{"compound": "decomposition of adsorbed SiBr3 to adsorbed SiBr2 and adsorbed Br on silicon-terminated HfSi(210) (indexed with b < c < a)", "method": "rev-vdW-DF2", "breaking Si-Br bond distance at the TS [angstrom]": 2.98, "magnitude of the imaginary frequency at the transition state in the rigid-slab approximation [cm-1]": 71, "net atomic Bader charges summed over the adsorbate in the transition state [e]": -0.90, "zero-point vibrational energy correction to the forward reaction barrier [eV]": -0.01}
{"compound": "decomposition of SiH3Br* into SiH3* and Br* over Si/Ti-terminated TiSi2(131) in the C54 phase (lattice constants ordered a < b < c)", "method": "rev-vdW-DF2", "remark": "the saddle has no imaginary mode on a rigid slab; it probably has a faster way to split; the saddle is mainly another motion than the bond's breaking", "breaking Si-Br bond distance at the TS [angstrom]": 3.15, "net atomic Bader charges summed over the adsorbate in the transition state [e]": -0.96, "zero-point vibrational energy correction to the forward reaction barrier [eV]": -0.05}